Sc4In3Al (Im-3m) / r2SCAN (remark: the magnetic order is undecided) / maximum on-site magnetic moment 0.15 μ_B / net magnetization 0.00 T / spin polarization ratio at the Fermi energy (absolute value) 0.00 % / ferromagnetic stabilization energy relative to the lowest competing magnetic order -1 meV per magnetic atom
3R-Gd2Co7 / r2SCAN / maximum on-site magnetic moment 7.38 μ_B / net magnetization 0.38 T / spin polarization ratio at the Fermi energy (absolute value) 68 % / ferromagnetic stabilization energy relative to the lowest competing magnetic order -81 meV per magnetic atom; vs measured: Gd2Co7 (phase not stated): saturation moment per atom 0.267 μB